Relaxed structures from a DFT study of Re on Al's site in ScAl7N8 (Cm)

They can include metastable forms and reference structures, such as a clean host or a free molecule. Learned potentials proposed many of the starting structures, and made any amorphous part.

A periodic cell (Al27N32ReSc4, charge -1, atomic moments summing to 2.4 μB), relaxed in r2SCAN with forces of up to 0.28 eV/Å left:
64
Lattice="-5.0116 6.3218 5.4805 5.0116 6.3218 -5.4805 -5.0257 6.3218 -5.484" pbc="T T T"
Al 0.037 11.017 -8.255
N -0.637 9.457 -7.441
Al -2.514 9.481 -7.344
Al -2.537 12.591 -7.281
Al -2.556 15.831 -7.345
N -0.655 12.374 -7.145
N 1.979 6.336 -5.453
Al -4.985 9.543 -5.481
N -3.022 9.502 -5.478
Sc -0.041 9.537 -5.498
N 2.02 9.52 -5.492
N -3.004 12.65 -5.458
Al -4.995 15.813 -5.459
N -3.049 15.798 -5.476
Sc -5.006 6.388 -5.326
Al -2.424 7.894 -4.587
N -5.672 8.133 -4.554
N -0.547 7.821 -4.531
Al 2.519 7.957 -4.548
N -5.602 11.025 -4.525
Al -2.474 11.098 -4.519
Al -2.482 14.212 -4.524
N -5.608 14.328 -4.496
N -5.634 17.267 -4.506
N -0.603 11.176 -4.433
Al 0.011 4.735 -2.789
N -2.891 7.949 -2.756
Al 0.025 7.882 -2.757
Al -4.994 11.09 -2.766
N -3.057 4.706 -2.746
N 1.908 4.733 -2.74
N 1.946 7.871 -2.714
N -3.079 11.067 -2.707
Al 0.021 11.117 -2.689
Al -4.986 14.237 -2.74
N -3.081 14.237 -2.711
Re -4.901 7.672 -2.572
N -0.618 6.305 -1.983
N -5.736 9.604 -2.018
Al -2.507 6.306 -1.856
N -0.607 12.66 -1.851
Al -2.44 3.16 -1.822
N -0.53 3.18 -1.83
Al -2.405 9.518 -1.808
N -0.495 9.484 -1.824
Al -7.462 12.649 -1.836
N -5.546 12.664 -1.841
Al -2.485 12.658 -1.812
Sc -5.019 9.373 -0.131
N -3.008 6.322 0.019
Sc -0.039 6.353 -0.033
N -2.933 9.489 -0.008
N -7.928 12.647 -0.014
Al -4.981 12.626 0.003
Al -4.973 6.346 0.075
Al -2.46 4.735 0.947
Al -2.462 7.929 0.94
Al -2.48 11.048 0.935
Al -7.448 11.066 0.914
N -5.574 11.113 0.926
N -5.63 7.803 1.046
N -3.099 4.783 2.744
Al -4.994 7.886 2.783
N -3.081 7.892 2.751

A periodic cell (Al27N32ReSc4, charge +1, atomic moments summing to 0.9 μB), relaxed in r2SCAN with forces of up to 0.27 eV/Å left:
64
Lattice="-5.0116 6.3218 5.4805 5.0116 6.3218 -5.4805 -5.0257 6.3218 -5.484" pbc="T T T"
Al 0.064 10.971 -8.237
N -0.627 9.462 -7.428
Al -2.504 9.476 -7.339
Al -2.488 12.589 -7.276
Al -2.593 15.856 -7.298
N -0.542 12.493 -7.212
Al 0.03 6.325 -5.463
N 1.983 6.322 -5.471
Al -4.931 9.54 -5.505
N -3.003 9.494 -5.476
Sc -0.028 9.492 -5.487
N 2.048 9.497 -5.488
N -2.972 12.645 -5.471
N -3.048 15.812 -5.457
Al -4.996 15.809 -5.449
Al -2.457 7.887 -4.552
Al 2.512 7.922 -4.588
N -5.619 8.051 -4.59
N -0.566 7.811 -4.486
N -5.59 10.974 -4.498
Al -2.46 11.087 -4.533
N -0.587 11.155 -4.473
Al -2.467 14.215 -4.542
N -5.6 14.329 -4.489
N -5.594 17.314 -4.496
Al -4.949 11.112 -2.757
N -3.059 4.721 -2.731
N 1.937 4.746 -2.731
Al 0.03 4.761 -2.747
Re -5.232 7.864 -2.67
N -3.09 7.902 -2.734
Al 0.062 7.882 -2.737
N 2.039 7.886 -2.722
N -3.062 11.049 -2.721
Al 0.025 11.088 -2.728
Al -4.968 14.24 -2.74
N -3.062 14.24 -2.729
N -0.61 6.33 -1.951
N -5.716 9.604 -1.929
N -0.619 12.654 -1.939
Al -2.426 3.159 -1.825
N -0.512 3.172 -1.835
Al -2.499 6.31 -1.841
Al -2.427 9.481 -1.824
N -0.497 9.475 -1.825
Al -7.447 12.655 -1.841
N -5.531 12.66 -1.829
Al -2.498 12.65 -1.843
N -3.002 6.323 0.021
Sc -0.022 6.339 -0.001
Sc -4.985 9.501 0.004
N -2.924 9.49 -0.002
Sc -10.007 12.645 -0.03
N -7.947 12.646 -0.014
Al -4.931 6.305 0.106
Al -2.45 4.722 0.946
Al -2.449 7.924 0.95
Al -7.469 11.08 0.937
Al -2.453 11.061 0.943
N -5.588 7.822 0.973
N -5.588 11.156 0.976
N -3.086 4.776 2.748
Al -4.975 7.895 2.743
N -3.072 7.892 2.751

A periodic cell (Al27N32ReSc4, charge +1, atomic moments summing to 2.6 μB), relaxed in r2SCAN with forces of up to 0.25 eV/Å left:
64
Lattice="-5.0116 6.3218 5.4805 5.0116 6.3218 -5.4805 -5.0257 6.3218 -5.484" pbc="T T T"
Al 0.048 10.976 -8.239
N -0.636 9.468 -7.419
Al -2.515 9.477 -7.335
Al -2.506 12.602 -7.29
Al -2.614 15.839 -7.318
N -0.559 12.515 -7.232
Al 0.039 6.315 -5.464
N 1.996 6.33 -5.464
Al -4.962 9.532 -5.496
N -3.022 9.489 -5.472
Sc -0.009 9.498 -5.486
N 2.063 9.493 -5.483
N -2.966 12.644 -5.475
N -3.041 15.806 -5.464
Al -4.989 15.809 -5.448
Al -2.439 7.888 -4.592
Al 2.523 7.928 -4.555
N -0.568 7.809 -4.5
N -5.607 8.052 -4.536
N -5.594 10.991 -4.513
Al -2.46 11.083 -4.536
N -0.587 11.159 -4.48
Al -2.472 14.21 -4.531
N -5.601 14.329 -4.49
N -5.598 17.306 -4.499
Al 0.03 4.748 -2.76
Al -4.967 11.126 -2.775
N -3.068 4.724 -2.732
N 1.936 4.743 -2.732
N -3.021 7.903 -2.736
Al 0.044 7.878 -2.744
N 1.979 7.881 -2.718
N -3.073 11.046 -2.719
Al 0.027 11.097 -2.734
Al -4.98 14.243 -2.736
N -3.077 14.239 -2.722
Re -5.013 7.91 -2.587
N -0.61 6.317 -1.958
N -5.733 9.606 -1.981
N -0.624 12.648 -1.931
Al -2.43 3.155 -1.826
N -0.518 3.17 -1.833
Al -2.476 6.28 -1.819
Al -2.398 9.514 -1.8
N -0.493 9.48 -1.826
Al -7.458 12.654 -1.837
N -5.54 12.659 -1.828
Al -2.501 12.654 -1.84
N -3.009 6.321 0.019
Sc -0.01 6.346 -0.011
Sc -5.004 9.445 -0.031
N -2.927 9.492 -0.001
N -7.962 12.644 -0.01
Al -4.954 6.331 0.077
Al -2.453 4.728 0.946
Al -2.453 7.923 0.946
Al -7.463 11.076 0.932
Al -2.459 11.057 0.944
N -5.607 7.811 1.007
N -5.583 11.141 0.96
N -3.085 4.776 2.747
Al -4.979 7.892 2.753
N -3.073 7.891 2.751
Sc -5.009 6.333 5.47

A periodic cell (Al27N32ReSc4, charge +3, atomic moments summing to 0.9 μB), relaxed in r2SCAN with forces of up to 0.13 eV/Å left:
64
Lattice="-5.0116 6.3218 5.4805 5.0116 6.3218 -5.4805 -5.0257 6.3218 -5.484" pbc="T T T"
Al 0.047 10.962 -8.262
N -0.639 9.484 -7.412
Al -2.517 9.48 -7.335
Al -2.542 12.62 -7.292
N -0.518 12.636 -7.294
Al -2.642 15.824 -7.311
N -2.983 6.327 -5.483
Al 0.035 6.323 -5.453
N 1.996 6.324 -5.467
N -3.028 9.485 -5.464
Sc -0.006 9.498 -5.486
N 2.074 9.487 -5.48
Al -4.945 9.573 -5.518
N -2.949 12.649 -5.479
Sc -5.032 12.667 -5.47
N -3.023 15.815 -5.462
Al -4.984 15.804 -5.447
Al -2.432 7.884 -4.616
Al 2.436 7.916 -4.555
N -0.575 7.815 -4.488
N -5.628 8.075 -4.466
N -5.6 10.971 -4.486
Al -2.458 11.084 -4.535
N -0.584 11.161 -4.49
Al -2.472 14.218 -4.527
N -5.604 14.331 -4.487
N -5.604 17.312 -4.515
Al -4.948 11.144 -2.766
N -3.084 4.727 -2.723
Al 0.026 4.763 -2.74
N 1.94 4.756 -2.725
Re -5.039 7.9 -2.719
N -3.134 7.921 -2.727
Al 0.024 7.885 -2.73
N 1.962 7.884 -2.719
N -3.07 11.05 -2.72
Al 0.028 11.093 -2.735
Al -4.987 14.246 -2.728
N -3.083 14.241 -2.726
N -5.676 9.495 -2.018
N -0.627 6.329 -1.933
N -0.623 12.653 -1.94
Al -2.437 3.148 -1.828
N -0.522 3.169 -1.826
Al -2.477 6.247 -1.796
N -0.506 9.484 -1.821
Al -2.399 9.552 -1.777
N -5.547 12.649 -1.808
Al -7.467 12.655 -1.833
Al -2.505 12.662 -1.848
N -3.023 6.327 0.021
Sc -5.035 9.507 0.012
N -2.972 9.488 0
Sc -0.02 12.648 -0.029
Al -4.946 6.332 0.131
Al -7.482 11.091 0.944
Al -2.469 11.052 0.945
Al -2.46 4.724 0.954
N -5.593 7.843 0.987
Al -2.457 7.931 0.957
N -5.599 11.161 0.985
N -3.073 4.762 2.757
Al -4.971 7.898 2.752
N -3.073 7.893 2.757

A periodic cell (Al27N32ReSc4, atomic moments summing to 1.7 μB), relaxed in r2SCAN with forces of up to 0.22 eV/Å left:
64
Lattice="-5.0116 6.3218 5.4805 5.0116 6.3218 -5.4805 -5.0257 6.3218 -5.484" pbc="T T T"
Al 0.033 11.062 -8.204
N -0.62 9.496 -7.441
Al -2.492 9.476 -7.339
Al -2.421 12.641 -7.308
N -0.519 12.638 -7.308
Sc 0.001 9.343 -5.488
Al -4.964 9.445 -5.475
N -3.006 9.455 -5.478
N 2.081 9.453 -5.49
N -2.915 12.64 -5.484
Al -4.964 15.836 -5.478
N -3.007 15.828 -5.476
Sc -4.992 12.642 -5.403
Al -2.415 11.057 -4.575
Al -2.413 14.225 -4.577
Al -2.47 7.873 -4.503
Al 2.587 7.914 -4.536
N -5.566 7.95 -4.507
N -5.597 10.91 -4.535
N -0.539 11.112 -4.547
N -5.597 14.372 -4.537
N -5.566 17.329 -4.506
N -0.628 7.762 -4.334
Al -4.942 10.962 -2.806
N -3.036 11.035 -2.765
Al 0.049 11.06 -2.782
N -3.036 14.248 -2.767
Al -4.94 14.319 -2.811
N -3.078 4.732 -2.703
Al 0.058 4.776 -2.65
N 1.964 4.756 -2.724
Al -4.98 7.894 -2.724
N -3.08 7.903 -2.704
N 1.963 7.879 -2.726
Al 0.057 7.86 -2.649
N -5.563 12.642 -2.125
N -5.636 9.458 -1.964
N -0.581 12.642 -1.987
Al -7.507 9.481 -1.858
Al -7.49 12.64 -1.93
Al -2.458 12.642 -1.911
N -0.499 3.142 -1.822
Al -2.414 3.158 -1.828
Al -2.479 6.319 -1.817
N -0.592 6.318 -1.828
Al -2.416 9.478 -1.829
N -0.501 9.497 -1.825
Re -4.992 12.641 -0.249
Sc -9.965 12.639 -0.055
N -7.865 12.642 -0.064
Al -4.958 6.32 0.011
N -3.01 6.318 0.023
N -2.93 9.505 -0.012
Sc -5.01 9.625 -0.011
N -2.939 12.639 -0.036
Al -2.455 4.704 0.912
N -5.549 7.85 0.933
Al -2.455 7.933 0.912
Al -2.424 11.042 0.946
Al -7.485 11.088 0.977
N -5.643 11.201 1.149
N -3.062 4.733 2.723
Al -4.964 7.903 2.697
N -3.063 7.904 2.723

A periodic cell (Al27N32ReSc4, charge -1, atomic moments summing to 0.8 μB), relaxed in r2SCAN with forces of up to 0.22 eV/Å left:
64
Lattice="-5.0116 6.3218 5.4805 5.0116 6.3218 -5.4805 -5.0257 6.3218 -5.484" pbc="T T T"
Al 0.016 11.034 -8.161
N -0.651 9.473 -7.386
Al -2.528 9.473 -7.306
Al -2.452 12.642 -7.302
N -0.551 12.642 -7.3
Al -2.527 15.811 -7.305
Re 0.477 6.319 -5.477
Sc 0.006 9.298 -5.455
N -3.063 9.476 -5.466
N 2.098 9.506 -5.473
N -2.919 12.642 -5.469
N -3.063 15.808 -5.466
Al -4.995 9.494 -5.44
Sc -4.992 12.642 -5.425
Al -4.995 15.791 -5.44
Al -2.44 11.042 -4.56
Al -2.439 14.243 -4.56
Al -2.576 7.843 -4.519
Al 2.598 7.987 -4.506
N -5.613 10.974 -4.477
N -0.561 11.093 -4.538
N -5.613 14.31 -4.477
N -0.746 7.74 -4.385
N -5.57 8.033 -4.444
N -5.57 17.252 -4.444
Al 0.046 11.057 -2.773
N -3.11 4.731 -2.675
Al -0.015 4.775 -2.693
N 1.916 4.754 -2.718
Al -4.996 7.929 -2.681
N -3.109 7.91 -2.676
Al -0.015 7.865 -2.693
N 1.916 7.887 -2.718
Al -4.999 11.044 -2.71
N -3.069 11.037 -2.749
Al -4.999 14.241 -2.711
N -3.069 14.248 -2.748
Al -2.438 12.642 -1.959
N -0.581 12.642 -2.038
N -5.662 9.49 -1.906
N -5.612 12.643 -1.885
N -0.529 3.148 -1.81
Al -2.441 3.166 -1.817
Al -2.519 6.32 -1.804
N -0.629 6.32 -1.848
Al -2.439 9.474 -1.818
N -0.528 9.493 -1.81
Al -7.514 12.642 -1.793
Al -4.999 6.321 0.031
N -3.049 6.32 0.04
N -2.912 9.456 0.007
Sc -5.004 9.666 0.025
N -8.121 12.642 -0.01
N -2.568 12.642 -0.026
Sc -0.173 12.642 -0.014
N -5.573 7.871 0.943
Al -2.469 4.741 0.951
Al -2.469 7.899 0.951
Al -2.414 10.975 0.974
Al -7.588 11.119 0.961
N -5.759 11.222 1.096
Al -4.966 7.906 2.707
N -3.075 4.742 2.757
N -3.075 7.899 2.757

A periodic cell (Al55N64ReSc8, charge +4), relaxed in r2SCAN:
128
Lattice="-10.0372 -6.3218 -0.0035 10.0372 -6.3218 0.0035 0.0141 -6.3218 10.9645" pbc="T T T"
N -2.971 -9.487 0
Al 0.034 -9.469 0.013
N 2.006 -9.471 0.018
N -7.936 -6.322 -0.003
Re -5.059 -6.32 0.006
N -3.217 -6.321 0.019
N 2.099 -6.322 0
Al 5.077 -6.322 0.021
N 7.035 -6.322 0.015
N -2.971 -3.157 0
Al 0.034 -3.175 0.013
N 2.007 -3.172 0.018
Al -2.451 -11.065 0.954
N -0.555 -10.955 0.985
Al 2.382 -11.049 0.96
Al -2.417 -8.041 1.02
N -0.585 -7.976 0.981
Al -7.655 -7.917 0.956
Al 2.569 -7.871 0.96
Al 7.586 -7.901 0.957
N 4.455 -7.804 0.991
N -5.615 -7.746 0.999
N -5.615 -4.898 1
Al 2.569 -4.773 0.96
N 4.455 -4.84 0.991
N -0.585 -4.667 0.981
Al -2.416 -4.603 1.021
N -0.554 -1.688 0.985
Al -4.967 -11.097 2.752
N -3.065 -11.078 2.754
Al 0.015 -11.041 2.767
N 1.941 -11.046 2.764
N -8.096 -7.919 2.761
N -3.088 -7.891 2.756
Al 0.046 -7.912 2.76
N 1.946 -7.913 2.751
Al 5.07 -7.869 2.755
N 6.973 -7.888 2.757
N -3.088 -4.753 2.756
Al 0.046 -4.731 2.76
N 1.946 -4.731 2.752
Al 0.016 -1.602 2.767
Al 5.081 -11.065 2.876
Al -4.956 -7.901 2.872
N -0.627 -9.472 3.54
N -5.654 -6.322 3.52
N 4.397 -6.322 3.542
N -0.626 -3.172 3.54
Al 2.512 -6.322 3.646
Al -2.429 -12.644 3.663
N -0.512 -12.643 3.667
Al 2.485 -12.644 3.657
Al -7.467 -9.498 3.663
N -5.544 -9.492 3.651
Al -2.498 -9.504 3.661
Al 2.57 -9.468 3.666
N 4.494 -9.474 3.654
Al 7.54 -9.462 3.665
Al -2.418 -6.322 3.676
N -0.52 -6.322 3.659
N -2.953 -12.644 5.481
Al 0.044 -12.644 5.519
N 2.001 -12.644 5.502
Sc 4.996 -12.643 5.505
N -7.965 -9.48 5.477
Al -4.983 -9.482 5.511
N -3.038 -9.483 5.496
Sc 0.001 -9.484 5.482
N 2.073 -9.485 5.48
Al 5.054 -9.484 5.514
N 7 -9.483 5.499
Sc 10.038 -9.481 5.485
N -2.971 -6.322 5.475
Al 0.04 -6.322 5.511
N 1.992 -6.322 5.497
Sc 5.016 -6.322 5.473
Al -2.452 -14.214 6.398
Al 2.553 -14.24 6.431
Al -2.452 -11.073 6.398
Al 7.575 -11.08 6.425
Al -7.497 -11.048 6.409
Al 2.553 -11.047 6.43
Al -2.462 -7.885 6.421
Al 2.541 -7.917 6.412
N -0.579 -14.129 6.479
N -0.579 -11.158 6.479
N -5.61 -10.972 6.465
N 4.442 -10.963 6.479
N -5.595 -8.002 6.476
N 4.427 -7.993 6.467
N -0.581 -7.811 6.464
N -0.58 -4.833 6.464
N -3.085 -14.242 8.235
Al 0.047 -14.208 8.227
N 1.948 -14.202 8.245
N -8.089 -11.064 8.234
Al 0.047 -11.079 8.227
N 1.948 -11.085 8.245
Al 5.071 -11.068 8.226
N -3.084 -11.045 8.235
N 6.974 -11.046 8.243
Al -4.954 -10.931 8.162
Al 5.083 -8.034 8.164
Al -4.966 -7.898 8.223
N -3.063 -7.92 8.239
Al 0.023 -7.896 8.216
N 1.948 -7.901 8.238
Al 0.023 -4.748 8.216
Al -2.465 -12.644 8.976
N -0.633 -12.644 9.05
N -5.633 -9.466 9.046
N 4.404 -9.499 9.05
N -0.596 -6.322 9.02
Al -2.416 -15.817 9.133
N -0.509 -15.798 9.148
Al 2.509 -15.787 9.114
Al -7.595 -12.643 9.099
Al 2.609 -12.644 9.136
Al 7.549 -12.644 9.114
Al -2.416 -9.47 9.134
N -0.509 -9.489 9.148
Al 2.509 -9.501 9.113
N -5.564 -12.643 9.174
N 4.523 -12.644 9.151
Sc 5.023 -15.75 10.96
Sc 0.068 -12.644 10.958
Sc 10.006 -12.644 10.957
Sc 5.022 -9.539 10.96

A periodic cell (Al55N64ReSc8, charge +2, atomic moments summing to 1.8 μB), relaxed in r2SCAN:
128
Lattice="-10.0372 -6.3218 -0.0035 10.0372 -6.3218 0.0035 0.0141 -6.3218 10.9645" pbc="T T T"
N -2.931 -9.491 -0.002
Al 0.026 -9.469 0.018
N 1.989 -9.469 0.013
Re -5.217 -6.323 0.009
N -3.146 -6.322 0.009
Al 5.073 -6.322 0.026
N 7.021 -6.322 0.017
N -2.932 -3.152 -0.001
Al 0.026 -3.175 0.017
N 1.989 -3.177 0.014
Al -2.431 -11.065 0.943
Al 7.606 -7.9 0.947
N -0.535 -10.987 0.973
Al 2.489 -11.014 0.977
Al -7.549 -7.953 0.973
N -0.591 -7.979 0.979
N -5.62 -7.861 1.046
Al -2.462 -7.935 0.957
Al 2.57 -7.877 0.951
N 4.454 -7.806 0.992
N -5.62 -4.784 1.046
Al 2.57 -4.768 0.951
N 4.454 -4.839 0.991
Al -2.462 -4.708 0.957
N -0.592 -4.665 0.979
N -0.535 -1.656 0.973
Al -4.96 -11.09 2.748
N -3.053 -11.079 2.748
Al 0.041 -7.916 2.745
Al 0.041 -4.728 2.745
Al 5.094 -11.066 2.837
Al 0.033 -11.047 2.758
N 1.947 -11.048 2.768
Al -10.004 -7.918 2.754
N -8.091 -7.918 2.764
Al -4.943 -7.9 2.834
N -3.065 -7.889 2.757
N 1.95 -7.916 2.751
Al 5.077 -7.877 2.752
N 6.984 -7.887 2.752
N -3.066 -4.755 2.757
N 1.951 -4.729 2.751
N -0.612 -9.48 3.536
N -5.631 -6.322 3.538
N 4.407 -6.322 3.54
N -0.612 -3.164 3.535
Al -2.487 -9.491 3.642
Al 7.55 -9.475 3.646
Al 2.521 -6.322 3.639
Al -2.421 -12.644 3.659
N -0.505 -12.644 3.665
Al 2.515 -12.644 3.653
Al -7.452 -9.494 3.663
N -5.529 -9.493 3.662
Al 2.586 -9.472 3.666
N 4.508 -9.474 3.665
Al -2.414 -6.322 3.666
N -0.507 -6.322 3.661
N -2.939 -12.643 5.478
Al 0.057 -12.643 5.513
N 2.012 -12.643 5.5
Sc 5.018 -12.644 5.501
N -7.961 -9.479 5.477
Al -4.963 -9.481 5.508
N -3.013 -9.483 5.493
Sc 0.004 -9.482 5.478
N 2.076 -9.487 5.479
Al 5.074 -9.484 5.511
N 7.024 -9.482 5.496
N -2.949 -6.322 5.477
Al 0.052 -6.322 5.508
N 2.006 -6.322 5.495
Sc 5.028 -6.322 5.474
Sc 0.004 -3.161 5.478
Al -2.44 -14.208 6.413
Al 2.566 -14.24 6.43
Al -2.44 -11.079 6.413
Al 7.588 -11.08 6.426
Al -7.477 -11.043 6.408
Al 2.566 -11.047 6.43
Al -2.449 -7.885 6.422
Al 2.56 -7.922 6.411
N -0.562 -14.128 6.471
N -0.562 -11.159 6.471
N -5.593 -10.965 6.453
N 4.454 -10.963 6.477
N -5.584 -8.002 6.474
N 4.444 -8 6.456
N -0.568 -7.806 6.468
N -0.568 -4.837 6.468
N -3.062 -14.245 8.23
Al 0.047 -14.2 8.229
N 1.956 -14.204 8.242
Al -9.999 -11.073 8.218
N -8.085 -11.066 8.227
Al 0.046 -11.087 8.229
N 1.956 -11.084 8.241
Al 5.079 -11.056 8.229
N 6.986 -11.051 8.243
Al -4.944 -10.981 8.172
N -3.062 -11.043 8.231
Al 5.093 -7.984 8.176
Al -4.959 -7.909 8.225
N -3.052 -7.915 8.239
Al 0.038 -7.893 8.221
N 1.952 -7.901 8.231
N -5.538 -12.644 9.037
N -0.631 -12.644 9.044
N -5.624 -9.48 9.036
N 4.413 -9.486 9.039
N -0.582 -6.322 9.045
Al -2.407 -15.81 9.131
N -0.499 -15.8 9.141
Al 2.521 -15.793 9.118
Al -7.485 -12.644 9.052
Al -2.504 -12.644 9.091
Al 2.61 -12.644 9.135
N 4.526 -12.644 9.148
Al 7.56 -12.644 9.13
Al -2.408 -9.478 9.131
N -0.499 -9.487 9.14
Al 2.521 -9.496 9.118
Sc -9.941 -12.643 10.946
Sc 5.066 -15.751 10.953
N -7.759 -12.645 10.953
Sc 0.055 -12.644 10.957
N 2.111 -12.644 10.962
Sc 5.067 -9.537 10.953

A periodic cell (Al55N64ReSc8, atomic moments summing to 1.7 μB), relaxed in r2SCAN with forces of up to 0.10 eV/Å left:
128
Lattice="-10.0372 -6.3218 -0.0035 10.0372 -6.3218 0.0035 0.0141 -6.3218 10.9645" pbc="T T T"
N -2.941 -9.485 0.004
Al 0.017 -9.483 0.029
N 1.973 -9.485 0.019
Sc -5.012 -9.41 0.009
N -3.041 -6.321 0.003
N 2.074 -6.322 0.008
Al 5.054 -6.321 0.035
N 7.001 -6.322 0.019
Sc -5.012 -3.231 0.01
N -2.941 -3.158 0.004
Al 0.017 -3.16 0.029
N 1.972 -3.159 0.019
Al -2.456 -11.058 0.938
Al -2.488 -7.899 0.94
Al 2.566 -7.892 0.942
Al 7.582 -7.906 0.942
Al 2.567 -4.752 0.942
Al -2.487 -4.743 0.94
N -0.558 -11 0.978
Al 2.54 -11.033 0.995
N -0.591 -7.994 0.989
Al -7.498 -7.933 0.992
N 4.451 -7.832 0.976
N 4.451 -4.81 0.975
N -0.591 -4.648 0.989
N -0.557 -1.642 0.977
N -5.656 -7.851 1.16
N -5.654 -4.793 1.158
Al -4.981 -11.075 2.739
Al 0.038 -7.923 2.743
Al 5.057 -7.891 2.743
Al 0.038 -4.72 2.743
N -3.071 -11.077 2.751
Al 0.018 -11.054 2.76
N 1.916 -11.057 2.783
Al -10.02 -7.911 2.756
N -8.122 -7.909 2.78
Al -4.953 -7.878 2.837
N -3.059 -7.879 2.774
N 1.95 -7.922 2.754
N 6.967 -7.888 2.754
Al -4.953 -4.766 2.835
N -3.059 -4.764 2.774
N 1.95 -4.721 2.754
N -0.622 -9.483 3.54
N 4.402 -6.322 3.535
N -0.621 -3.16 3.54
Al -2.5 -9.483 3.635
Al 7.538 -9.482 3.639
N -5.637 -6.321 3.616
Al 2.518 -6.322 3.632
Al -2.443 -12.643 3.659
N -0.531 -12.643 3.675
Al 2.514 -12.644 3.666
Al -7.452 -9.479 3.662
N -5.533 -9.49 3.682
Al 2.586 -9.487 3.665
N 4.504 -9.475 3.684
Al -2.417 -6.321 3.677
N -0.502 -6.321 3.661
N -2.955 -12.644 5.481
Al 0.043 -12.644 5.517
N 1.99 -12.644 5.516
Sc 5.029 -12.644 5.536
N -7.974 -9.472 5.477
Al -4.968 -9.469 5.506
N -3.015 -9.479 5.493
Sc -0.006 -9.483 5.479
N 2.063 -9.494 5.48
Al 5.069 -9.497 5.508
N 7.022 -9.486 5.497
Sc 10.031 -9.482 5.482
N -2.94 -6.322 5.496
Al 0.047 -6.322 5.508
N 2.003 -6.322 5.494
Sc 5.008 -6.322 5.483
Al -2.452 -14.209 6.419
Al 2.558 -14.238 6.439
Al -2.452 -11.078 6.419
Al 7.583 -11.075 6.436
Al -7.478 -11.035 6.407
Al 2.558 -11.049 6.439
N -5.6 -10.943 6.434
N 4.438 -8.023 6.436
Al -2.455 -7.89 6.432
Al 2.559 -7.931 6.409
N -0.572 -14.131 6.474
N -0.572 -11.157 6.473
N 4.442 -10.964 6.492
N -5.595 -8.001 6.49
N -0.576 -7.805 6.469
N -0.575 -4.838 6.469
N -3.061 -14.245 8.224
Al 0.036 -14.203 8.236
N 1.944 -14.209 8.248
Al -10.012 -11.07 8.221
N -8.112 -11.057 8.213
Al 0.036 -11.084 8.236
N 1.944 -11.078 8.248
N 6.974 -11.054 8.249
Al -4.953 -10.987 8.167
N -3.061 -11.043 8.224
Al 5.084 -7.979 8.17
Al -4.976 -7.916 8.249
N -3.063 -7.912 8.246
Al 0.025 -7.896 8.224
N 1.925 -7.91 8.216
Al 5.061 -11.05 8.251
N -5.592 -12.645 8.842
Al -7.492 -12.644 9.016
N -0.625 -12.644 9.028
N -5.641 -9.481 9.029
N 4.395 -9.485 9.031
Al -2.428 -15.802 9.143
N -0.515 -15.804 9.146
Al 2.514 -15.804 9.129
Al -2.516 -12.644 9.132
Al 2.589 -12.644 9.147
Al 7.549 -12.644 9.143
Al -2.428 -9.485 9.143
N -0.515 -9.484 9.146
Al 2.514 -9.484 9.128
N -0.592 -6.322 9.053
N 4.505 -12.644 9.154
Re -5.307 -12.646 10.792
N -7.759 -12.645 10.921
Sc -9.916 -12.643 10.952
Sc 0.012 -12.643 10.961
